| Compound | Symmetry | Method | Remark | Result |
|---|---|---|---|---|
| BaLaF5 | C2/c | HSE06 | - | CBM effective mass 0.71 m_e |
| HgAl2Se2Te2 | C2 | PBEsol | - | Debye temperature from elastic constants 197.9 K |
| Mg2Sn2GeO8 | C2 | r²SCAN+D3(BJ)-ATM | doubtful: it includes the strain energy of another functional's geometry | alloy formation enthalpy from the C2/m parent compounds Mg2Ge3O8 and Mg2Sn3O8 18.45 meV atom⁻¹ |
| VSe2 | P63mc | BEEF-vdW | - | net magnetization 0.27 μ_B/atom |